{"compound": "titanium nitride", "space_group": "Fm3̄m, No. 225", "system": "Zn interstitial (Znᵢ)", "method": "PBEsol on r2SCAN geometries", "remark": "not checked against measurements", "impurity formation energy of Zn with μ_Zn = E_bulk(Zn) [eV]": 9.19}
{"compound": "zirconium nitride", "space_group": "Fm3̄m, No. 225", "system": "Si interstitial (Siᵢ)", "method": "PBEsol on r2SCAN geometries", "remark": "not checked against measurements; it pushes an atom of N off its site", "impurity formation energy of Si with μ_Si = E_bulk(Si) [eV]": 7.18}
{"compound": "hydrogenated amorphous carbon (a-C:H) with 36% H (modelled as C96H54)", "system": "one NH3 molecule, at one cell's lowest site, centred 2.6 Å from the nearest atom of the undisturbed glass, closest contact H to H 2.43 Å", "method": "r2SCAN on r2SCAN+rVV10 geometries", "remark": "not checked against measurements; the glass is a bond-switching model; for the intact gas, which may also react with the glass", "dissolution energy (referenced to the free gas, negative if favorable) [eV]": -0.31}
{"compound": "amorphous ZrO2", "system": "one Kr atom, at one cell's lowest site, centred 1.62 Å from the nearest atom of the undisturbed glass, closest contact Kr to O 2.70 Å", "method": "r2SCAN+rVV10", "remark": "not checked against measurements; a learned potential made the glass; bonds of the glass change", "dissolution energy (referenced to the free gas, negative if favorable) [eV]": 2.47, "change in zero-point energy on dissolution [eV]": 0.03}
{"compound": "added Zn atom in a-Al₃O₃N", "system": "q = +2, midgap Fermi level, mean over the most stable site in each supercell", "method": "DFT (r2SCAN)", "remark": "not checked against measurements; a learned potential made the glass; the glass settled further in some cells", "E_sol vs. bulk Zn [eV]": 1.34, "E_sol vs. isolated Zn atom [eV]": -0.14}
{"compound": "added Sb atom in a-Si₃N₄", "system": "q = +1, midgap Fermi level, mean over the most stable site in each supercell", "method": "r2SCAN+rVV10 on r2SCAN geometries", "remark": "not checked against measurements; a learned potential made the glass; the guest binds to a flaw of the glass in some cells", "E_sol vs. bulk Sb [eV]": 3.21, "E_sol vs. isolated Sb atom [eV]": 0.42}
{"compound": "extra Mg atom in organosilicate low-k glass (SiCOH) with one methyl group bonded to each Si", "system": "q = +2, midgap Fermi level, mean over the most stable site in each supercell", "method": "DFT (r2SCAN)", "remark": "not checked against measurements; the glass is a bond-switching model", "E_sol vs. bulk Mg [eV]": 0.88, "E_sol vs. isolated Mg atom [eV]": -0.83}
{"compound": "amorphous Si₃₆N₂₂C₂₈H₅₄ (SiCN:H, [H] = 39 at.%)", "system": "one H2 molecule, most favorable site in one cell, center to nearest glass atom 2.61 Å before insertion, shortest contact after insertion 2.62 Å for H–H", "method": "PBE0-D3(BJ) on r2SCAN+rVV10 geometries", "remark": "not checked against measurements; the glass is a bond-switching model", "dissolution energy (referenced to the free gas, negative if favorable) [eV]": -0.13}
{"compound": "single Ru impurity atom in a borosilicate glass of composition four B to 15 Si", "system": "q = +2, midgap Fermi level, mean over the most stable site in each supercell", "method": "HSE06 on r2SCAN geometries", "remark": "not checked against measurements; the glass is a bond-switching model", "E_sol vs. isolated Ru atom [eV]": 0.38}
{"compound": "added Ga atom in a-Si₃N₄", "system": "charge state q = 0, lowest-energy site per supercell, averaged over supercells", "method": "DD-PBE0 on r2SCAN geometries", "remark": "not checked against measurements; a learned potential made the glass; the guest binds to a flaw of the glass in some cells; charge or spin leaves the guest in some cells", "E_sol vs. isolated Ga atom [eV]": -0.95}
{"compound": "MoSi2", "space_group": "I4/mmm", "system": "Ta on Si's site", "method": "PBEsol on r2SCAN geometries", "remark": "not checked against measurements; may not be converged with the cell's size", "dissolution energy of Ta with elemental bulk Ta and Si as reference states [eV]": 2.56}
{"compound": "an extra Ir atom in amorphous Si3N4", "system": "charge +3, Fermi level at mid-gap, mean over cells' lowest sites", "method": "PBEsol on r2SCAN geometries", "remark": "not checked against measurements; a learned potential made the glass; charge or spin leaves the guest in some cells; an electronic state is unsure; the guest binds to a flaw of the glass in some cells", "E_sol vs. bulk Ir [eV]": 5.52, "E_sol vs. isolated Ir atom [eV]": -2.85}